DFT results

Compound; System; Theory; Remark; log10 of the first-order pre-exponential factor for reaction of the adsorbed species in s⁻¹ at 250 °C; log10 of the rate constant from the adsorbed state in s⁻¹ at 250 °C
a-Si₃N₄ with an areal density of 4.3 per nm² for NH₂ and 4.3 per nm² for NH; "reaction [C5H7O2]* + Hf(NMe2)4 → NMe2* + [C5H7O2]Hf(NMe2)3 (Hf(NMe2)4 = tetrakis(dimethylamido)hafnium) at a full inhibitor layer of acetylacetone (enol) (bound by Hacac + NH2* → C5H7O2* + NH3; 3.4 per nm²), less one molecule per cell,, 1.16 nm² supercell, gas pressure 10 Pa"; transition-state theory on r2SCAN+rVV10; "not checked against measurements; from a constrained structure, not a true saddle; its edge-sharing tetrahedra may be unusually reactive; one patch of a glass that a learned potential made; the slab has a lower form; with estimated vibrations"; 13.1; -26.0
bare W(110) surface; "reaction [C11H19O2]* + HfCp(NMe2)3 → NMe2* + [C11H19O2]Hf(C5H5)(NMe2)2* (HfCp(NMe2)3 = (cyclopentadienyl)tris(dimethylamido)hafnium) at a full inhibitor layer of 2,2,6,6-tetramethyl-3,5-heptanedione (enol) (bound by Hthd → C11H19O2* + ½ H2; 1.3 per nm²), 1.48 nm² supercell, gas pressure 10 Pa"; transition-state theory on r2SCAN+rVV10; "not checked against measurements; from a constrained structure, not a true saddle; with estimated vibrations"; 8.2; -49.0